SnC7 (space group P-43m, no. 215) / RPA@r2SCAN / ΔE_mix vs. Fd-3m C and Fd-3m Sn 1300 meV/atom